Pd5Cu (P4/mmm) / PBEsol / density of states within about 0.2 eV of the Fermi level: 1.705 states/eV per atom
CoPdS2 (#187) / r2SCAN / density of states within about 0.2 eV of the Fermi level: 0.638 states/eV per atom / mean Fermi velocity: 3.503 10⁵ m/s / shear modulus (Hill average): 45.50 GPa / Young's modulus (Hill average): 121.3 GPa / elastic constant C11: 155.1 GPa / elastic constant C12: 79.15 GPa